Calculations on the (11-20) surface of LaYO3 (P3m1) (9.5 Å film) with MACE-MPA-0 (machine-learned potential) yield a γ_surf of 1.06 J/m^2.
Calculations on zinc-blende GaP (F-43m) with PBE0@PBE yield a theoretical band gap of 2.90 eV. When it is measured, the band gap is 2.25 eV (p-type).
Calculations on a neutral S-site vacancy (V_S) in ordered MoS0.5Se1.5 (P3m1, trigonal) (referenced to the elemental phases, 24 atoms per supercell, biaxial ε∥ = -1% in (0001)) with PBE+D3(BJ) yield a formation enthalpy of 3.51 eV.
Calculations on PtNiGe (Pmmn, orthorhombic) with PBEsol yield an incompressibility of 199 GPa.
With PBEsol, we obtain for Hf3Rh3SiGe2 (P-6, hexagonal) a density of 11.83 g/cm³, a mean NN distance of 2.554 Å, a cell parameter a of 6.495 Å, a c-axis length of 3.908 Å, an average bond length from Ge to its 9 closest atoms of 2.655 Å and an average bond length from Si to its 9 closest atoms of 2.629 Å.
Calculations on the (001) surface of delta′-Ti2N (I41/amd) (4.4 Å film) with PBEsol yield a γ_surf of 1.96 J/m^2.
Calculations on a neutral Mg-site vacancy (V_Mg) (next to 1 S and 3 Te) in ordered MgS0.5Te0.5 (P3m1, trigonal) (36-atom supercell, referenced to the pure elements) with r2SCAN yield a formation enthalpy of 4.12 eV.
With vdW-DF-C09, we obtain for Hf3MoW2N6 (P-62m, hexagonal) (remark: doubtful: it includes the strain energy of another functional's geometry) a ΔHf of -1.26 eV atom⁻¹.
Calculations on a two-dimensional crystal of HfPtS4 (P2/m, monoclinic) (3-layer slab) with r2SCAN+rVV10 (remark: doubtful: the cells may differ in a second way, such as a distortion that only some of them made, so their differences needn't come from the stated change) yield a CBM depth below vacuum of 5.26 eV.
Calculations on the (110) surface of YHg (Pm-3m) (15.6 Å film) with optB88-vdW yield a theoretical band gap of 0.00 eV.
Calculations on Mg6SbP2As (C2/m) with PBEsol yield an average bond length from P to its 6 closest atoms of 2.597 Å and an average bond length from Sb to its 6 closest atoms of 2.851 Å.
Calculations on N substituting for O (3-fold site) in ZnWO4 (P2/c) (12.5% N) with r2SCAN yield a cell parameter a of 4.690 Å, a unit-cell parameter b of 5.742 Å, a c-axis length of 4.950 Å, an average distance from the dopant site to its 3 nearest neighbors of 2.048 Å and a lattice volume change on a per-atom basis of 1.406 %.
Calculations on a (10-10)-oriented film of Nb2C (about 11 Å thick, with tungsten in place of the outermost niobium) with PBEsol yield a density of states N(E) averaged over approximately EF ± 0.2 eV of 0.610 states/eV per atom.
Calculations on L11 CuNi with LDA yield an avg. Fermi velocity vF of 3.648 10⁵ m/s.
With LDA, we obtain for Bi substituting for Ti (Bi_Ti) in tetragonal PbTiO3 (Bi doping level: 25%) a theoretical largest Eg near the Fermi energy of 1.673 eV and a theoretical energy gap between occupied and unoccupied states of 0.164 eV.
With PBE, we obtain for ordered HgS0.5Se0.5 (P3m1, trigonal) (-0.75% biaxial strain in the (0001) plane) a cell parameter a of 4.303 Å and a c-axis length of 7.139 Å.